DFT results

We ran DFT-PBEsol on Cd3MgS2Se2 in P3m1 and found that its lowest optical phonon at the zone centre (negative if imaginary) is 30.68 cm⁻¹.

When CaCuGe in P4/nmm is calculated with HSEsol, the lowest optical phonon at the zone centre (negative if imaginary) is 80.15 cm⁻¹.

When In2Al3As3Sb2 in R3m is calculated with DFT-PBEsol, the lowest optical phonon at the zone centre (negative if imaginary) is 26.86 cm⁻¹.

When YGe2 in I4/mmm is calculated with PET-OMAD-S (machine-learned potential), the lowest optical phonon at the zone centre (negative if imaginary) is 109.8 cm⁻¹.

We ran DFT-PBEsol on Sc2B2AlN5 in R3m and found that its lowest optical phonon at the zone centre (negative if imaginary) is -530.9 cm⁻¹.

When Ba2AlO3Br in P4/nmm is calculated with MACE-MPA-0+D3(BJ) (machine-learned potential), the lowest optical phonon at the zone centre (negative if imaginary) is 35.85 cm⁻¹.

We ran PET-MAD-S 1.6 (machine-learned potential) on TaNbBi2 in Pmm2 ((010) in-plane biaxial strain of +1%) and found that its lowest optical phonon at the zone centre (negative if imaginary) is 40.40 cm⁻¹.

We ran DFT-PBEsol on AcRhH6 in R-3m ((0001) in-plane biaxial strain of -3%) and found that its lowest optical phonon at the zone centre (negative if imaginary) is 96.89 cm⁻¹.

We ran DFT-PBEsol on V2WIn in P4/mmm and found that its lowest optical phonon at the zone centre (negative if imaginary) is 124.9 cm⁻¹.

When SrZnO2 in Pnma (12 GPa) is calculated with rigid-ion Morse (force field), the lowest optical phonon at the zone centre (negative if imaginary) is 82.95 cm⁻¹.

When CaLa2Ir in R3m (4 GPa) is calculated with PET-OMat-S (machine-learned potential), the lowest optical phonon at the zone centre (negative if imaginary) is 71.73 cm⁻¹.

When SnPtS2Se2 in C2/m (uniaxially strained by +1.6% along [001]) is calculated with PET-MAD-S 1.6+D3(BJ) (machine-learned potential), the lowest optical phonon at the zone centre (negative if imaginary) is 86.85 cm⁻¹.

When BaY2O4 in Cmcm is calculated with DFT-PBEsol, the lowest optical phonon at the zone centre (negative if imaginary) is 57.50 cm⁻¹, the mean electronic relative permittivity is 4.373 and the long-wavelength refractive index (mean over directions) is 2.091.

When NbCrN in P4/nmm (+2% uniaxial strain along [001]) is calculated with MACE-MPA-0 (machine-learned potential), the lowest optical phonon at the zone centre (negative if imaginary) is 119.3 cm⁻¹.

We ran PET-OMat-S (machine-learned potential) on Sr4SiGeO8 in F222 and found that its lowest optical phonon at the zone centre (negative if imaginary) is 73.87 cm⁻¹.

When Ca4La4IrRu in I4/mmm ((001) in-plane biaxial strain of +0.5%) is calculated with DFT-PBEsol, the lowest optical phonon at the zone centre (negative if imaginary) is -36.09 cm⁻¹.